Q: What does r²SCAN give for Hf2Au (space group I4/mmm)?
A: The bulk elastic modulus is 144 GPa.